Q: What does r²SCAN+SOC give for Rb₂HgGeSe₄ (I4̄2m)?
A: The volume is 30.1 Å³ per atom.

Task: estimate the HISS result for Ga₂CO (P4̄m2).
Answer: volume 11.9 Å³ per atom

Q: What does PBEsol give for ordered Cd₀.₁₂₅Zn₀.₈₇₅O (P3m1) (remark: without LO-TO splitting)?
A: The top zone-centre optical mode is 561 1/cm.

Q: What does HISS give for ZrMgSi (P6̄m2) (constrained to the ZrZnSi lattice)?
A: The D(E) averaged from about 0.2 eV below to about 0.2 eV above E_F is 0.122 states/eV per atom.

Task: estimate the r2SCAN result for Ru₂CuNi (Pmm2) (constrained to the Ru₂PtNi lattice).
Answer: electrical resistivity at 300 K 17.8 μΩ·cm

Task: estimate the PET-MAD-S 1.6 (machine-learned potential) result for LaTiIr2Ga (I-4m2).
Answer: volume 19.3 Å³ per atom

Task: estimate the HSE06 result for 4H-Ag (P6₃/mmc) (under uniaxial strain of +1.2% in the [112̄0] direction).
Answer: D(E) averaged from about 0.2 eV below to about 0.2 eV above E_F 0.238 states/eV per atom, Fermi-surface average of v_F 14.82 10⁵ m/s, strain energy per atom 0.443 meV atom⁻¹ and applied uniaxial stress (σ > 0 for tension) 0.800 GPa

Task: estimate the PBEsol result for Sc₄PdNi₂Cu (R3̄m) (-0.5% (101̄0) biaxial strain).
Answer: D(E) averaged from about 0.2 eV below to about 0.2 eV above E_F 0.654 states/eV per atom, strain energy per atom 0.445 meV atom⁻¹ and average in-plane stress (σ_xx + σ_yy)/2 (tensile > 0) -0.938 GPa